Calculations on the (11-20) surface of trigonal indium gallium aluminum arsenide (InGaAlAs3) in P3m1 (8.2 Å thick film) with HSE yield an E_vac − E_VBM of 5.53 eV.
Calculations on the (11-20) surface of trigonal barium tantalum rhodium oxide (BaTaRhO6) in P312 (7.9 Å thick film) with HISS yield an E_vac − E_VBM of 7.54 eV.
Calculations on the (11-20) surface of Cd3ZnS4 in R3m (4.0 Å film) with HISS yield an E_vac − E_VBM of 7.01 eV.
Calculations on the (100) surface of In4GaP3As2 in Imm2 (8.3 Å film) with HSE yield an E_vac − E_VBM of 5.56 eV.
With rVV10, we obtain for a freestanding sheet of monoclinic tantalum molybdenum selenide (TaMoSe4) in Cm (number of layers: 1) an E_vac − E_VBM of 5.47 eV.
With DFT-LDA, we obtain for the (100) surface of tetragonal potassium sodium niobium selenide (K2NaNbSe4) in I-42m (12.0 Å thick film) an E_vac − E_VBM of 5.77 eV.
With optB86b-vdW, we obtain for the (100) surface of Pb2Sn2SeTe3 in C2/m (21.8 Å film) an E_vac − E_VBM of 4.83 eV.
Calculations on the orthorhombic SrGeOSe2(100) surface in P212121 (7.0 Å thick film) with BEEF-vdW yield an E_vac − E_VBM of 5.71 eV.
Calculations on the (100) surface of tetragonal potassium gold telluride (KAuTe2) in P4/mbm (12.1 Å thick film) with revTPSS yield an E_vac − E_VBM of 5.17 eV.
With HISS, we obtain for the (100) surface of monoclinic rubidium zinc indium arsenide (RbZnInAs2) in C2/m (20.2 Å thick film) an E_vac − E_VBM of 4.18 eV.
Calculations on the tetragonal Cs2TeCl4I2(101) surface in I4/mmm (12.5 Å thick film) with GGA-PBEsol yield an E_vac − E_VBM of 5.76 eV.
With r2SCAN+D3(BJ), we obtain for a sheet of In5GaSe3S3 in Cm (2 layers) (remark: doubtful) an E_vac − E_VBM of 6.04 eV.
With r²SCAN, we obtain for the (100) surface of orthorhombic beryllium mercury sulfide (BeHgS2) in Pna21 (9.6 Å thick film) an E_vac − E_VBM of 6.32 eV.
Calculations on the (11-20) surface of LiAuH2 in R-3m (4.7 Å film) with rev-vdW-DF2 yield an E_vac − E_VBM of 5.34 eV.
Calculations on the (110) surface of monoclinic ruthenium osmium telluride (RuOsTe4) in P2/m (9.6 Å thick film) with HISS+SOC yield an E_vac − E_VBM of 5.18 eV.
Calculations on the rhombohedral LaKSSe(11-20) surface in R3m (4.3 Å thick film) with r2SCAN+SOC yield an E_vac − E_VBM of 5.04 eV.
With PBEsol+D3(BJ), we obtain for the trigonal ZnCd2S2Te(11-20) surface in P3m1 (10.4 Å thick film) an E_vac − E_VBM of 5.25 eV.
With GGA-PBEsol, we obtain for the (110) surface of LaBiO2Se in P21/m (10.3 Å film) an E_vac − E_VBM of 5.15 eV.
With DFT-LDA, we obtain for the (001) surface of CaPtH4 in Immm (10.2 Å film) an E_vac − E_VBM of 6.30 eV.
With HISS, we obtain for the (11-20) surface of Cd2Hg2SSe3 in P3m1 (10.7 Å film) an E_vac − E_VBM of 6.39 eV.
Calculations on the (010) surface of monoclinic scandium telluride (Sc2Te3) in P21/m (10.1 Å thick film) with HSE yield an E_vac − E_VBM of 5.68 eV.
Calculations on the tetragonal TaAsO5(100) surface in P4/n (6.6 Å thick film) with GGA-PBEsol yield an E_vac − E_VBM of 8.10 eV.
Calculations on the (100) surface of orthorhombic cesium rubidium manganese oxide (Cs2RbMnO4) in Imm2 (12.5 Å thick film) with GGA-PBEsol yield an E_vac − E_VBM of 2.66 eV.
With HSE, we obtain for Te substituting for Se (site 2 of 3) in a sheet of Mo2SSe3 (1 in 18) (remark: doubtful) an E_vac − E_VBM of 6.08 eV.
With r2SCAN+D3(BJ)-ATM, we obtain for the (010) surface of orthorhombic silver gold sulfide (Ag3AuS2) in Ibam (12.7 Å thick film) an E_vac − E_VBM of 5.09 eV.
With r2SCAN+D3(BJ)-ATM, we obtain for the (110) surface of NaLiZnSe2 in C2/m (7.6 Å film) an E_vac − E_VBM of 5.50 eV.
With GGA-PBEsol, we obtain for the tetragonal RaLi2GeSe4(100) surface in I-42m (7.0 Å thick film) an E_vac − E_VBM of 5.82 eV.
Calculations on the (100) surface of monoclinic niobium oxide (Nb2O3) in C2/c (8.2 Å thick film) with HISS+SOC yield an E_vac − E_VBM of 4.66 eV.
Calculations on the (010) surface of CuHgO2 in C2/m (9.0 Å film) with r²SCAN yield an E_vac − E_VBM of 4.82 eV.
Calculations on the (110) surface of K2OsBr6 in C2/m (11.7 Å film) with HSE yield an E_vac − E_VBM of 6.21 eV.
With BLYP, we obtain for a (11-20)-oriented film of strontium bismuth iodide (Sr2BiI) (about 10 Å thick, orientation given in the ordered crystal's axes, with antimony in place of the outermost bismuth) an E_vac − E_VBM of 2.90 eV.
Calculations on the (11-20) surface of Na2Li2SrP2 in R-3m (8.8 Å film) with rev-vdW-DF2 yield an E_vac − E_VBM of 3.71 eV.